Calculations on a Na_Hg center in stannite Cu₂HgSnTe₄ (1/4 substitution) with r²SCAN yield a theoretical gap between filled and empty levels of 0.000 eV.
Calculations on a S_P center in In₃NP₂ in #44 (1/10 substitution) with LDA yield a theoretical gap between filled and empty levels of 0.000 eV.
Calculations on a Si_Sn× center (site 1 of 2) in SnSi₆ in #8 (supercell size: 42 atoms) with vdW-DF2 yield a theoretical gap between filled and empty levels of 0.163 eV.
With r²SCAN, we obtain for a Si_B center (site 5 of 7) in B₇N₄P₃ in #44 (14.3% Si doping) a theoretical gap between filled and empty levels of 0.000 eV.
Calculations on a Ge_S center in 1T-titanium disulfide (1/18 substitution) with LDA yield a theoretical gap between filled and empty levels of 0.000 eV.
With rVV10, we obtain for orthorhombic copper germanate in #51 (remark: not the ground state) a theoretical gap between filled and empty levels of 0.077 eV.
With LDA, we obtain for InGa₇TeSe₇ in #156 a theoretical gap between filled and empty levels of 0.054 eV.
With DD-r²SCANH, we obtain for Rh substituting for Si in Si2N2O in Cmc21 (1 in 12) a theoretical gap between filled and empty levels of 3.707 eV, a net spin moment of the cell of 1 μB and a largest spin moment on one atom of 0.613 μB.
With PBEsol, we obtain for a P_Sb center in In₃Ga₃As₅Sb in #25 (1/4 substitution) a theoretical gap between filled and empty levels of 0.000 eV.
Calculations on Cu substituting for Ca in orthorhombic CaTiO3 in Pnma (1 in 8) with r²SCANh yield a theoretical gap between filled and empty levels of 2.483 eV, a net spin moment of the cell of 1 μB and a largest spin moment on one atom of 0.726 μB.
Calculations on a Br_S center (site 1 of 3) in TeS in #1 (16.7% Br doping) with r²SCAN+D3(BJ)-ATM yield a theoretical gap between filled and empty levels of 0.000 eV.
With r²SCAN, we obtain for a Si_Te center in Sb₂Se₂Te in #160 (25% Si doping) a theoretical gap between filled and empty levels of 0.000 eV.
With PBEsol, we obtain for InAlPSb in #160 a theoretical gap between filled and empty levels of 0.000 eV.
Calculations on a Si_N center (6-fold site) in wurtsalt ZnZrN₂ in #156 (1/18 substitution) with AM05 yield a theoretical gap between filled and empty levels of 0.092 eV.
With r²SCAN+rVV10, we obtain for a Fᵢ× center in Mo₄SSe₂Te₅ in #156 (supercell size: 36 atoms) a theoretical gap between filled and empty levels of 0.000 eV.
With HISS, we obtain for a v_O× center (site 3 of 3) in SrVP₂O₈ in #12 (supercell size: 48 atoms) a theoretical gap between filled and empty levels of 3.121 eV, a net spin moment of the cell of 4 μB and a largest spin moment on one atom of 0.857 μB.
Calculations on an As_Te center in Zn₃S₂Te in #186 (1/6 substitution) with r²SCAN yield a theoretical gap between filled and empty levels of 0.000 eV.
With LDA, we obtain for a V_Ag× center (site 1 of 2) in Ag₂SnTe₃ in #9 (supercell size: 36 atoms) a theoretical gap between filled and empty levels of 0.000 eV.
Calculations on Pb8S5Se3 in Cm with PBEsol yield a theoretical gap between filled and empty levels of 0.173 eV.
Calculations on NiTeO₂ in #1 with PBEsol yield a theoretical gap between filled and empty levels of 0.024 eV.
With HSE06, we obtain for a Sb_S center in galena (lead sulfide) (25% Sb doping) a theoretical gap between filled and empty levels of 0.000 eV.
Calculations on a Zn_Ga center in chalcopyrite copper gallium sulfide (1/8 substitution) with mBEEF yield a theoretical gap between filled and empty levels of 0.000 eV.
Calculations on a Zn_Pt center in HfPtSi in #62 (1/8 substitution) with PBEsol yield a theoretical gap between filled and empty levels of 0.000 eV.
Calculations on a Cu_Fe× center in AgCuFe₂O₄ in #187 (supercell size: 32 atoms) with r²SCAN (remark: doubtful) yield a theoretical gap between filled and empty levels of 0.016 eV.
Calculations on a P_Ga× center (next to 4 P) in Ga₃AlP₃Sb in #160 (supercell size: 32 atoms) with HSE06 yield a theoretical gap between filled and empty levels of 0.000 eV.
With HSE06, we obtain for a V_Au× center in LaAuBi in #194 (supercell size: 36 atoms) a theoretical gap between filled and empty levels of 0.000 eV.
Calculations on a Cl_Se center (site 2 of 2) in LaCu₂BiO₂Se₂ in #99 (1/8 substitution) with PBEsol yield a theoretical gap between filled and empty levels of 0.000 eV.
With r²SCAN+D3(BJ), we obtain for a Na_Te center in hexagonal gallium telluride (1/16 substitution) a theoretical gap between filled and empty levels of 0.000 eV.
With HSE06, we obtain for an O_N center in HgCoC₄N₄Se₄ in #1 (1/8 substitution) a theoretical gap between filled and empty levels of 1.157 eV, a net spin moment of the cell of 5 μB and a largest spin moment on one atom of 2.562 μB.
Calculations on Mo substituting for Sn in rock-salt SnTe in Fm-3m (1 in 16) with r²SCAN yield a theoretical gap between filled and empty levels of 0.000 eV.
Calculations on a sheet of NbSn3S8 with HSE06 (remark: doubtful: the k-points may have missed a band edge, or a crossing of bands) yield a theoretical gap between filled and empty levels of 0.066 eV.
With HSE06, we obtain for a V_O× center (next to 3 Cr and 1 Mn) in Mn₂Cr₃FeO₈ in #166 (supercell size: 28 atoms) a theoretical gap between filled and empty levels of 1.419 eV, a net spin moment of the cell of 8 μB and a largest spin moment on one atom of 4.265 μB.